First-principles data

crystal & case & theory & remark & quadrupole coupling C_Q of ⁶⁷Zn [MHz] \\
\hline
a-InGaZnO (In:Ga:Zn = 2:1:3) & Zn atom (bonded to 4 O; 2.18 Å from the defect) at an O vacancy (charge +2; the missing O was bonded to 1 In, 1 Ga and 2 Zn; nearest metals Zn at 2.2 Å, Ga at 2.3 Å, Zn at 2.4 Å, In at 2.6 Å and Zn at 3.4 Å) & LAK on r2SCAN geometries & such values missed their lab check; a learned potential made the glass & 22.0 \\
a-Ga-Zn-O (cation ratio Ga:Zn = 1:5) & Zn atom (bonded to 4 O; 3.41 Å from the defect) at interstitial H (charge +1; as a hydroxyl; nearest metals Zn at 2.5 Å, Ga at 2.5 Å, Zn at 2.5 Å, Zn at 2.6 Å and Zn at 2.7 Å) & LAK on r2SCAN geometries & such values missed their lab check; a learned potential made the glass & 50.4 \\
amorphous In-Ga-Zn oxide (In:Ga:Zn = 1:4:1) & Zn atom (bonded to 4 O; to 5 O without the defect; 3.34 Å from the defect) at an O vacancy holding two H (charge 0; as two H on metals; the missing O was bonded to 3 Ga; nearest metals Ga at 2.1 Å, Ga at 2.3 Å, Ga at 2.9 Å, Zn at 3.0 Å and Ga at 3.2 Å) & HSE06 on r2SCAN geometries & such values missed their lab check; a learned potential made the glass; includes a lasting rearrangement of the glass & -18.5 \\
a-In-Zn-O (cation ratio In:Zn = 1:3) & Zn atom (bonded to 4 O at 1.87 to 2.10 Å), sample 6, generated by quenching, no defect introduced & LAK on r2SCAN geometries & such values missed their lab check; a learned potential made the glass & 30.8 \\
amorphous Ga-Zn oxide (Ga:Zn = 1:2) & Zn atom (bonded to 4 O; 2.52 Å from the defect) at an O vacancy holding two H (charge +2; as one H on metal and a hydroxyl; the missing O was bonded to 1 Ga and 3 Zn; nearest metals Ga at 1.7 Å, Zn at 2.1 Å, Zn at 2.3 Å, Zn at 2.9 Å and Ga at 3.4 Å) & LAK on r2SCAN geometries & such values missed their lab check; a learned potential made the glass & 18.1 \\
a-InGaZnO (In:Ga:Zn = 1:3:2) & Zn atom (bonded to 5 O; to 4 O without the defect; 2.46 Å from the defect) at interstitial H (charge +1; as a hydroxyl; nearest metals Ga at 2.3 Å, Ga at 2.4 Å, Zn at 2.5 Å, Zn at 2.9 Å and Ga at 3.1 Å) & HSE06 on r2SCAN geometries & such values missed their lab check; a learned potential made the glass; includes a lasting rearrangement of the glass; the sign means little, as η is near 1 & 8.8 \\
amorphous In-Zn oxide (In:Zn = 1:2) & Zn atom (bonded to 4 O at 1.95 to 2.07 Å) (the higher in coupling of 2 such), defect-free, quenched sample 6 & LAK on r2SCAN geometries & such values missed their lab check; a learned potential made the glass & 15.9 \\
a-In-Zn-O (cation ratio In:Zn = 1:5) & Zn atom (bonded to 4 O; 2.18 Å from the defect) at an O vacancy (charge 0; the missing O was bonded to 4 Zn; nearest metals Zn at 1.6 Å, Zn at 1.8 Å, Zn at 1.8 Å, Zn at 2.2 Å and Zn at 2.7 Å) & HSE06 on r2SCAN geometries & such values missed their lab check; a learned potential made the glass; it may ionize in a larger cell & 18.6 \\